Calculated properties

1. rock-salt HfN (space group Fm-3m): PBE near-Fermi-level density of states (DOS, window half-width ≈ 0.2 eV) 0.302 states/eV per atom, mean Fermi velocity ⟨vF⟩ 10.97 10⁵ m/s
2. InBPAs (space group Pmm2, #25): PBE+SOC (remark: doubtful) near-Fermi-level density of states (DOS, window half-width ≈ 0.2 eV) 0.082 states/eV per atom
3. PdPt (space group R-3m), on the lattice of PdNi: PBEsol near-Fermi-level density of states (DOS, window half-width ≈ 0.2 eV) 1.308 states/eV per atom, mean Fermi velocity ⟨vF⟩ 4.766 10⁵ m/s
4. Mn2Pt3Ni3 (space group P4mm, #99): PBEsol near-Fermi-level density of states (DOS, window half-width ≈ 0.2 eV) 1.002 states/eV per atom, DOS spin polarization near EF 17.56 %, largest local magnetic moment (spin contribution) 3.417 Bohr magnetons
5. TaSiC2 (space group P63mc, #186): r²SCAN near-Fermi-level density of states (DOS, window half-width ≈ 0.2 eV) 0.336 states/eV per atom
6. C49 TiSi2, uniaxially strained by -1.5% along [010]: LDA near-Fermi-level density of states (DOS, window half-width ≈ 0.2 eV) 0.258 states/eV per atom
7. ordered Sn0.5Ge0.25Si0.25 (space group Pmm2, #25), uniaxially strained by -1.5% along [100]: PBEsol (remark: doubtful) near-Fermi-level density of states (DOS, window half-width ≈ 0.2 eV) 0.088 states/eV per atom
8. NbPF (space group Cmmm, #65), uniaxially strained by -3.6% along [010]: PBEsol near-Fermi-level density of states (DOS, window half-width ≈ 0.2 eV) 0.501 states/eV per atom, axial stress under uniaxial loading (tensile positive) -13.70 GPa
9. FeSi (space group Fm-3m, #225): PBEsol (remark: not the ground state) near-Fermi-level density of states (DOS, window half-width ≈ 0.2 eV) 1.417 states/eV per atom, mean Fermi velocity ⟨vF⟩ 2.590 10⁵ m/s, DOS spin polarization near EF -61.35 %, largest local magnetic moment (spin contribution) 1.241 Bohr magnetons, energy relative to the P213 phase 826.8 meV atom⁻¹
10. WCrO6 (space group P4/mmm): AM05 near-Fermi-level density of states (DOS, window half-width ≈ 0.2 eV) 0.412 states/eV per atom
11. Hf2Ru2VN5 (space group I4/mmm, #139): LAK (remark: doubtful: the cells may be in different spin or electronic states, so their differences needn't come from the stated change) near-Fermi-level density of states (DOS, window half-width ≈ 0.2 eV) 0.349 states/eV per atom
12. Pd3Pt3GeSi2 (space group P-6, #174), lattice parameters set to Pd3Ni3GeSi2 values: PBE (remark: doubtful) near-Fermi-level density of states (DOS, window half-width ≈ 0.2 eV) 0.175 states/eV per atom
13. ordered HgS0.5Te0.5 (space group P4/mmm, #123), lattice parameters set to Eu2STe values: PBE near-Fermi-level density of states (DOS, window half-width ≈ 0.2 eV) 0.663 states/eV per atom, mean Fermi velocity ⟨vF⟩ 4.838 10⁵ m/s
14. MnP-type ZrTe (space group Pnma), +1% uniaxial strain along [100], other dimensions held: PBE near-Fermi-level density of states (DOS, window half-width ≈ 0.2 eV) 0.404 states/eV per atom, energy relative to the unstrained structure 0.698 meV atom⁻¹, axial stress under uniaxial loading (tensile positive) 1.232 GPa
15. Ru (space group Fm-3m): PBE near-Fermi-level density of states (DOS, window half-width ≈ 0.2 eV) 1.057 states/eV per atom, mean Fermi velocity ⟨vF⟩ 6.909 10⁵ m/s
16. TiNbRu2 (space group P4/mmm, #123): PBE near-Fermi-level density of states (DOS, window half-width ≈ 0.2 eV) 0.799 states/eV per atom, mean Fermi velocity ⟨vF⟩ 3.390 10⁵ m/s
17. α-Ti (space group P63/mmc), +0.5% biaxial strain in the (0001) plane: r²SCAN near-Fermi-level density of states (DOS, window half-width ≈ 0.2 eV) 0.906 states/eV per atom, mean Fermi velocity ⟨vF⟩ 3.168 10⁵ m/s, energy relative to the unstrained structure 0.578 meV atom⁻¹, average in-plane stress (σxx + σyy)/2 (tensile > 0) 1.089 GPa
18. TiPb2S4Se2 (space group P-3m1): optB88-vdW near-Fermi-level density of states (DOS, window half-width ≈ 0.2 eV) 0.478 states/eV per atom
19. TiWRu2N2 (space group P4mm, #99): LDA near-Fermi-level density of states (DOS, window half-width ≈ 0.2 eV) 0.702 states/eV per atom
20. Ta2TiNbV2C4 (space group Pm, #6): PBE near-Fermi-level density of states (DOS, window half-width ≈ 0.2 eV) 0.272 states/eV per atom
21. PtPdAuIn (space group Pmm2, #25), under biaxial strain of -0.5% in the (001) plane: PBEsol near-Fermi-level density of states (DOS, window half-width ≈ 0.2 eV) 0.284 states/eV per atom, mean Fermi velocity ⟨vF⟩ 8.394 10⁵ m/s
22. HfSeTe, two-dimensional crystal, biaxial strain ε∥ = +2.4%: PBEsol near-Fermi-level density of states (DOS, window half-width ≈ 0.2 eV) 0.145 states/eV per atom, energy relative to the unstrained structure 8.689 meV atom⁻¹, mean in-plane 2D stress (positive = tensile) 1.471 N/m
23. FeCoB2 (space group P21/m, #11), [100], [010] shear strain component = +1.2%: PBEsol near-Fermi-level density of states (DOS, window half-width ≈ 0.2 eV) 0.668 states/eV per atom, DOS spin polarization near EF -67.26 %, largest local magnetic moment (spin contribution) 0.978 Bohr magnetons, energy relative to the unstrained structure 0.666 meV atom⁻¹, shearing stress (τ) 2.365 GPa
24. La2TaNbN4 (space group P-6m2, #187), lattice parameters set to Sc2TaNbN4 values: TPSS near-Fermi-level density of states (DOS, window half-width ≈ 0.2 eV) 0.082 states/eV per atom